Simulation summary

ScZnIn(11-20) surface (space group P63mc), thickness t = 6.7 Å by DFT (PBEsol) -> DOS within ~0.2 eV of EF 0.897 states/eV per atom
FeCoAl2 (space group P4/mmm), gallium at the cobalt position, 1 of 8 replaced by DFT (r2SCAN) (remark: doubtful) -> DOS within ~0.4 eV of EF 0.541 states/eV per atom, spin polarization P close to the Fermi level -41.88 %, cell spin magnetic moment 2.594 μ_B, max. atomic spin moment ms 1.117 μ_B
W3MoS2Te6 (space group Pmm2), neutral missing tungsten atom (site 3 of 3), 24-atom simulation cell by hybrid DFT (HSE06) -> calculated E_LUMO − E_HOMO 0.000 eV
HfTaC2(110) surface (space group P4/nmm), thickness t = 6.8 Å by r2SCAN+SOC -> DOS within ~0.2 eV of EF 0.245 states/eV per atom
Ta7Mo (space group Cmmm), hafnium at the tantalum position (next to 8 Ta), doped with 3.57% hafnium by DFT (PBEsol) -> DOS within ~0.4 eV of EF 1.205 states/eV per atom
MnFe3Co2(100) surface (space group Cmmm), thickness t = 7.9 Å by hybrid DFT (HSE06) -> net magnetization 2.82 μB/atom
MgSc4Ag5 (space group P4/mmm), (110) surface, 9.4 Å film by DFT (r2SCAN) -> mean nearest-neighbour distance 2.851 angstrom, film thickness (nucleus to nucleus) 7.240 angstrom, minimum atomic pair distance r_min 2.809 angstrom
Ba2In5Ga3 (space group P-4m2) by WC (remark: doubtful: it includes the strain energy of another functional's geometry) -> formation energy from the elements -0.45 eV/atom
TaW6 (space group R-3) by DFT (PBEsol) -> DOS within ~0.2 eV of EF 0.368 states/eV per atom
YTlGeBr6(11-20) surface (space group P312), thickness t = 10.8 Å by DFT (r2SCAN) -> surface energy σ 0.18 J m-2
Ba4SnP (space group P4/mmm), neutral phosphorus antisite on the tin site, 24-atom simulation cell by r2SCAN+SOC -> DOS within ~0.4 eV of EF 0.536 states/eV per atom
4H-silver(11-20) surface (space group P63/mmc), thickness t = 7.2 Å by DFT (r2SCAN) -> surface energy σ 1.04 J m-2; vs experimental value: Ag (Fm-3m): mean surface energy 1.14 J/m² (crystal-vapour)
Ga8P7As (space group Cm), neutral missing phosphorus atom (site 7 of 7), 32-atom supercell, referenced to the pure elements by r2SCAN+rVV10 -> E_form 3.79 eV
TaMoReSe6, 2D sheet by MVS -> electron affinity (EA) 4.55 eV
trirutile nickel tantalate, indium at the tantalum position, 1 of 8 replaced by DD-RSH-CAM -> calculated largest gap near EF 2.838 eV, calculated E_LUMO − E_HOMO 1.573 eV, cell spin magnetic moment 6 μ_B, max. atomic spin moment ms 1.846 μ_B
NbIr (space group Pmma), gallium at the iridium position (site 1 of 2), 1 of 12 replaced by DFT (LDA) (remark: doubtful: it includes the strain energy of another functional's geometry) -> ΔE_sub 0.44 eV